First-principles data

TaTiHf₄Si₄ (P4/m, No. 83); LDA (remark: doubtful: it includes the strain energy of another functional's geometry); formation energy: -0.84 eV/atom
HfZrO4 (I-4m2); GGA-PBEsol (remark: without LO-TO splitting); highest zone-center phonon: 629 cm-1
MgBe₃C₈ (Immm, No. 71); HSE (remark: doubtful: it includes the strain energy of another functional's geometry); energy of mixing from MgC2 and BeC2 in the P42/mnm structure: 64.21 meV/atom
La₃Cu (P4/mmm, No. 123); rMS-RPBEl; density of states within about 0.2 eV of the Fermi level: 1.387 states/eV per atom; mean Fermi velocity: 3.265 10⁵ m/s
PtNiAgAl₃ (P4mm, No. 99); LDA; formation energy: -0.59 eV/atom
La₃Zn₂Ge (P4/mmm, No. 123); HSE; density of states within about 0.2 eV of the Fermi level: 0.809 states/eV per atom
cotunnite (PbCl2) (Pnma), at 4 GPa; GGA-PBEsol (remark: without LO-TO splitting); highest zone-center phonon: 239 cm-1
Ru₂NiCu (R3̄m, No. 166); r²SCAN; lattice constant a: 2.610 Å; lattice constant c: 25.35 Å; density: 10.81 g/cm³; mean distance to the nearest neighbour: 2.561 Å
SrAl₂C₂ (P3̄m1, No. 164); GGA-PBEsol; bulk modulus: 121 GPa
TlIn₃Br₄ (Cmmm, No. 65); GGA-PBEsol (remark: doubtful); hole mass (harmonic mean over directions): 0.228 m_e
RbLiMgS₂ (I4̄m2, No. 119); GGA-PBEsol; formation energy: -1.39 eV/atom
PbTaNbO₆ (Cm, No. 8); r²SCAN; density: 7.155 g/cm³; mean distance to the nearest neighbour: 1.939 Å; lattice constant a: 10.01 Å; lattice constant b: 3.858 Å; lattice constant c: 7.593 Å; β of the conventional cell: 114.0 °